Within PET-OMat-S+D3(BJ) (machine-learned potential), NbAs in I41md (+3% uniaxial strain along [100], other dimensions held) is found to have a lowest optical phonon frequency at Γ (imaginary shown as negative) of 144.6 1/cm.
SnHfS₄ in P3̄m1 was studied in PET-OMAD-S+D3(BJ) (machine-learned potential), where its lowest optical phonon frequency at Γ (imaginary shown as negative) equals 33.90 1/cm.
Within PBE, HfTiSi₂O₈ in I4̄m2 (on the lattice of HfZrSi2O8) is found to have a lowest optical phonon frequency at Γ (imaginary shown as negative) of 156.6 1/cm and a relative permittivity εr (electronic contribution, averaged over directions) of 4.995.
LaMnPb2 in I4/mmm was studied in PET-OMat-S (machine-learned potential) (remark: not the ground state), where its lowest optical phonon frequency at Γ (imaginary shown as negative) equals 41.78 1/cm.
ordered Mg₀.₅Zn₀.₅O in Pmc2₁ (+1.6% uniaxial strain along [100]) was studied in PBEsol, where its lowest optical phonon frequency at Γ (imaginary shown as negative) equals 99.85 1/cm.
InGaPSb in Pmm2 (-0.8% biaxial strain in the (001) plane) was studied in PET-OMAD-S+D3(BJ) (machine-learned potential), where its lowest optical phonon frequency at Γ (imaginary shown as negative) equals 50.06 1/cm.
Mg₂ZnO₃ in I4/mmm was studied in SevenNet-0 (machine-learned potential), where its lowest optical phonon frequency at Γ (imaginary shown as negative) equals 152.7 1/cm.
CuPt-ordered InP₀.₅As₀.₅ (+2% biaxial strain in the (0001) plane) was studied in PBEsol, where its lowest optical phonon frequency at Γ (imaginary shown as negative) equals 46.72 1/cm.
ordered In₀.₈Ga₀.₂Bi in R3m was studied in PET-MAD-S 1.6 (machine-learned potential), where its lowest optical phonon frequency at Γ (imaginary shown as negative) equals 20.74 1/cm.
BaCaTi₂O₆ in P4mm was studied in rigid-ion Morse (force field) (remark: doubtful: it relaxed to a cell whose proportions differ from the given one's by over 8%), where its lowest optical phonon frequency at Γ (imaginary shown as negative) equals 88.11 1/cm.
LiNaClBr in R3m (+3% biaxial strain in the (0001) plane, other dimensions held) was studied in PBE, where its lowest optical phonon frequency at Γ (imaginary shown as negative) equals 48.72 1/cm and its relative permittivity εr (electronic contribution, averaged over directions) equals 2.827.
orthorhombic Ca2Si in Pnma (-3% uniaxial strain along [010], other dimensions held) was studied in r2SCAN, where its lowest optical phonon frequency at Γ (imaginary shown as negative) equals 98.30 1/cm.